Calculated properties

Compound, Symmetry, Case, Functional, Remark, Energy relative to the P4mm order [meV/atom]
CsLuScCAs, Pmm2, -, PET-OMat-S (machine-learned potential), -, -6.123
AgCd2CCl, Imma, Cm atomic arrangement, r2SCAN meta-GGA, -, -11.22
HfZrN2, P4/mmm, "P4/mmm ordering, 22% unlike pairs", PW91, doubtful: it includes the strain energy of another functional's geometry, 1.121